Calculated properties

Compound; Symmetry; Case; Theory; Remark; Result
monoclinic HfO2; P21/c; In on Hf's site next to N on O's site, charge +1, spin 1/2, on the O site with 3 Hf at a mean 2.08 Å, about C1 symmetry, nucleus: Hf with 6 O at 2.05 to 2.24 Å and 1 N at 2.25 Å, 2.25 Å from the atom with the most spin; PBEsol on HSE06 geometries; the isotropic part lacks core polarization; "isotropic hyperfine coupling constant of ¹⁷⁷Hf -13.8 MHz; dipolar ¹⁷⁷Hf hyperfine coupling constant T (A∥ = a_iso + 2T) -0.65 MHz"
[TiF(OH)(H2O)4]²⁺ + e⁻ ⇌ [TiF(OH)(H2O)4]⁺ couple (aq); -; -; ωB97M-V/C-PCM//B3LYP-D4 with no outer waters and a literature proton hydration energy; the same calculation in ωB97M-V/SMD missed its lab check; standard reduction potential on the SHE scale 1.04 V
HCO on Mo(321) with 7.2 preadsorbed Cl atoms per nm²; -; slab area 1.11 × 10⁻¹⁴ cm² per cell; RPBE//rev-vdW-DF2; the same calculation in rev-vdW-DF2 missed its lab check on clean surfaces; "E_form (ref. CH4(g), H2O(g), H2(g)) 1.71 eV; change in E_ads with respect to the pristine surface (positive = less strongly bound) 0.82 eV"
amorphous Ga-Zn-O with Ga:Zn = 2:1; -; "O atom (bonded to 1 Ga and 2 Zn; 2.89 Å from the defect) at an O vacancy (charge +2; the missing O was bonded to 3 Ga; nearest metals Ga at 2.7 Å, Ga at 2.7 Å, Ga at 3.3 Å, Zn at 3.3 Å and Ga at 3.3 Å)"; HSE06 on r2SCAN geometries; "such values missed their lab check; a learned potential made the glass"; ¹⁷O C_Q 4.84 MHz
non-crystalline InGaZnO4 carrying 6.9 OH per nm² of surface; -; "Si atom (in ClH2OSi; bonded to H, O and Cl, and to O of the surface) of the adsorbed product of the step O-SiHCl2* + H2O → O-SiHCl(OH)* + HCl (earlier: SiHCl3 binds at O-H and loses Cl as HCl), adsorbed at an areal density of 0.86/nm²"; HSE06 ΔSCF on r2SCAN+rVV10 geometries; "its lab check passed, but had no case like this; one small patch, and a learned potential made the glass; the surface is metastable, as it has a lower form; the product may have lower forms"; Si 2p3/2 binding energy (referenced to the vacuum level of the adsorbate-free surface, calibrated to one measured line) 106.96 eV
rutile TiO2 with 4 interstitial H and 1 Ti vacancy in 16 formula units; -; lowest arrangement found, stress-free, space group P1, the ideal rutile cell's axes a ≤ b; DFT (PBEsol); "not checked against measurements; the rutile cell can't hold a distortion that may lower it; undoped rutile TiO2 comes out much too soft; includes local shifts around the defects"; "average polar displacement of Ti along a 0.039 Å; average polar shift of Ti in the b direction 0.012 Å; average polar shift of Ti in the c direction 0.037 Å"
HZO (HfZrO4); Pc; lanthanum–hydrogen defect pair (La_Hf–H_i), polar orthorhombic phase, Hf and Zr in alternate (001) planes, charge -1, spin 1/2, about C1 symmetry, nucleus: Zr with 7 O at 2.03 to 2.30 Å, 3.53 Å from the atom with the most spin; r2SCAN on HSE06 geometries; this charge is never the stable one; spin density integrated over the atom's Voronoi cell 0.008 electrons
hydroxylated anatase TiO2(001), with 4.7 terminal OH per nm²; -; "reaction O-H* + O-Ti(OH)3* → (O)2Ti(OH)2* + H2O (condensation; following O-H* + TiCl4 → O-TiCl3* + HCl and then O-TiCl3* + H2O → O-TiCl2(OH)* + HCl and then O-TiCl2(OH)* + H2O → O-TiCl(OH)2* + HCl and then O-TiCl(OH)2* + H2O → O-Ti(OH)3* + HCl; the grafted Ti is bonded to two O of the surface), 1.28 nm² cell"; transition-state theory on ωB97M-V//r2SCAN+rVV10; "not checked against measurements; the products lie above the transition state"; "log10 of the rate coefficient for crossing the barrier, in s⁻¹, at 100 °C 6.3; log10 of the rate coefficient for crossing the barrier, in s⁻¹, at 200 °C 7.6; log10 of the rate coefficient for crossing the barrier, in s⁻¹, at 300 °C 8.4; log10 of the rate coefficient for crossing the barrier, in s⁻¹, at 400 °C 9.0"
cluster of 3 Cu atoms on Si(111) terminated by a single H on each top Si atom; -; putative global minimum, unreacted with the surface; DFT (PBEsol); "the same calculation in r2SCAN+rVV10 missed its lab check; an atom lies within the surface; includes the cost of raising sunken adatoms to the surface; includes a change of depth between the clusters; rests on an intact structure that is metastable against reacting with the surface"; adatom detachment energy (one atom, final state an isolated adatom) 0.54 eV
gas-phase dissociation Cr(CO)4(PMe3) → Cr(CO)3(PMe3) + CO; -; -; PBE0-D3(BJ)//ωB97X-D3(BJ); not checked against measurements; bond dissociation energy at 0 K 1.89 eV
gaseous GaMe3(OMe2); -; name: (dimethyl ether)trimethylgallium; binary-encounter-Bethe (BEB) theory on Hartree-Fock orbitals with an ωB97M-V threshold; this method missed its lab check; maximum total electron-impact ionization cross section 19.5 Å²
bare Cu(111) surface; -; "Co atom (in C5H5Co; bonded to 5 C, and to 3 Cu of the surface) of the adsorbed product of the step Co(C5H5)(CO)* → Co(C5H5)* + CO* (earlier: CoCp(CO)2 dissociates at its bond to CO), adsorbed at an areal density of 1.14/nm²"; r2SCAN+rVV10; "may be in another magnetic state; the product may have lower forms"; "smallest bonded Co–C distance 2.10 Å; longest Co–C bond 2.11 Å; shortest Co–Cu_surf bond distance 2.35 Å; longest Co–Cu bond length to the surface 2.36 Å; vertical distance above the highest heavy atom of the adsorbate-free surface 1.8 Å"
bixbyite In2O3; Ia-3; F on O's site next to a vacancy of In, on the In site with 6 O neighbours at a mean 2.19 Å, net spin 1 μB at charge -1 and 0 μB at charge -2; HISS; "one charge is never the lowest (negative U); the host also self-traps holes; such values missed their lab check"; "classical (Franck-Condon) emission energy for radiative hole capture at charge -2 0.90 eV; vertical valence-band-to-defect transition energy, initial charge -1 3.53 eV"
antiferrodistortive strontium titanate; -; rhenium-on-titanium substitution (Re_Ti), charge 0, spin 3/2, about C4h symmetry, nucleus: Ti with 6 O at 1.93 to 1.96 Å, 3.92 Å from the atom with the most spin, mean of 6 alike; r2SCAN on HSE06 geometries; "hardly checked against measurements for such a metal; some of the distortion may be the host's own; the orbital term is left out, and may be large; in a test radical the isotropic part was over 25% off the all-electron value"; ⁴⁷Ti anisotropic hyperfine coupling b (A∥ = a + 2b) -0.18 MHz
hafnon (hafnium silicate); -; vanadium-on-hafnium substitution, net charge +1 e; r2SCAN meta-GGA; such values missed their lab check; "O 1s core-electron binding energy shift ΔCEBE referenced to defect-free bulk (initial-state model, mean of 4 atoms at a distance of 2.0 Å from the defect centre) 1.02 eV; O 1s core-electron binding energy shift ΔCEBE referenced to defect-free bulk (initial-state model, mean of 4 atoms at a distance of 2.2 Å from the defect centre) 0.74 eV"
beta-silicon nitride; -; hafnium–vacancy defect pair (Hf_Si–V_N), nitrogen site having 3 silicon neighbours, mean distance 1.73 Å, excess of spin-up over spin-down worth 0 μB at charge -1 and 1 μB at charge -2, charge -2 relaxed to a metastable form; DD-r2SCAN + one-dimensional multiphonon theory with HSE06 coupling; "other routes probably dominate; such values missed their lab check badly, and real capture can be far faster"; electron trapping cross-section at 300 K, direct multiphonon mechanism, trap charge -1 before capture 1.2e-22 cm²